Simulation summary

Q: What does PBE0-D3(BJ) give for the gas-phase reaction BiMe2(SiMe3) → BiMe2 + SiMe3 (remark: not checked against measurements)?
A: The bond dissociation enthalpy (BDE) at 298 K is 222.6 kJ/mol and the ΔS of reaction at T = 298 K and p = 1 bar is 169 J/(mol K).

Task: estimate the GGA-PBEsol result for Al lattice sites left vacant at random in cubic RuAl (ruthenium aluminide) (space group Pm-3m) (6.1 per 100 lattice sites, or 12% of the Al sites).
Answer: rms displacement u_rms of atoms from their lattice sites 0.14 angstrom and largest principal strain against the perfect crystal at equal volume (in any cell, uncertain by up to 2 points) 0.5 %

Task: estimate the r²SCAN result for Sb substituting for S at the I2 intrinsic stacking fault on (0001) in hexagonal CdS (cadmium sulfide) (space group P6_3mc) (charge -1).
Answer: net atomic charge of Sb from Bader analysis, site nearest the fault plane -0.53 e, distance between antimony and its closest atom, for Sb on the site nearest the fault plane 2.68 angstrom, Bader charge of Sb far from the fault -0.55 e and shortest interatomic distance to Sb at a site far from the fault 2.681 angstrom

Task: estimate the transition-state theory on optB88-vdW//r²SCAN+rVV10 result for the reaction O-H* + SiMe2(nBu)(NMe2) → O-SiMe2(nBu)* + HNMe2 (SiMe2(nBu)(NMe2) = butyl(dimethylamino)dimethylsilane) on amorphous HfO2 with 6.7 OH per nm² (1.19 nm² cell, gas at 10 Pa) (remark: not checked against measurements; one patch of a glass that a learned potential made).
Answer: Arrhenius activation energy for desorption of the gaseous product at 250 °C 0.87 eV and log10 of the rate coefficient for desorption of the gaseous product in s⁻¹ at 250 °C 8.1

Task: estimate the r²SCAN ΔSCF on r²SCAN+rVV10 geometries result for a surface O atom (bonded to H and Si, and to Hf of the adsorbate; 0.2 Å above the adsorbate-free surface's top heavy atom) beside intact adsorbed HfCl4 on α-cristobalite SiO2(101) with 4.9 single silanols per nm² (coverage 0.61 per nm²) (remark: its lab check passed, but had no case like this).
Answer: O 1s core-level binding energy (CLBE, from the surface's pre-adsorption vacuum level, aligned to one measured peak) 539.97 eV, O 1s binding energy shift relative to the substrate peak 2.00 eV, O 1s BE shift from the substrate line (initial-state part only) 1.76 eV and final-state term of ΔEB(O 1s) relative to the substrate peak 0.24 eV

Task: estimate the DD-RSH-CAM result for yttrium on the boron site in monoclinic Al7BN8 (space group Cm) (an ordered alloy) (remark: the carriers may be the host's own).
Answer: ε(1+/0) − Ev 0.28 eV and Ec − ε(1+/0) 5.63 eV

Q: What does LAK on r²SCAN geometries give for an O atom (bonded to 3 In at 2.06 to 2.11 Å) in a-InGaZnO (In:Ga:Zn = 4:1:1) (defect-free, quenched sample 1) (remark: such values missed their lab check; a learned potential made the glass)?
A: The ¹⁷O quadrupolar coupling constant C_Q is 4.31 MHz.

Task: estimate the r²SCAN+rVV10 result for the etch step *PtO + *O → PtO2(g) (the Pt is an adatom, and takes O from the terrace) on Pt(111) at a terrace loading of 8.4 O/nm² (1.07 nm² cell) (remark: the saddle may be that of another motion).
Answer: Pt-O separation at the saddle point (bond formed in the reaction) 3.01 angstrom, Pt–O separation at the saddle point (shortest of 3 bonds broken in the reaction) 1.94 angstrom, length of the longest of 3 scissile Pt-O bonds in the transition-state geometry 2.77 angstrom and lower bound on the magnitude of the transition-state imaginary frequency 99 cm-1